First-principles data

- (110)-oriented cubic OsSbTa surface (space group F-43m, no. 216), t_film = 10.9 Å: hybrid DFT (HSE06) E_vac − E_VBM 4.32 eV
- tetragonal Ru2Si2U (space group I4/mmm, no. 139): DFT (LDA) (remark: not the ground state) total magnetic moment per atom 0.26 μ_B/atom
- hexagonal LaO3Y (space group P-6m2, no. 187): MACE-MPA-0 (machine-learned potential) mean atomic volume 21.0 Å³/atom
- CGaMo2 MAX phase (space group P63/mmc, no. 194), Ta-on-Mo substitution, 1/16 substitution: DFT (r2SCAN) substitution energy -0.85 eV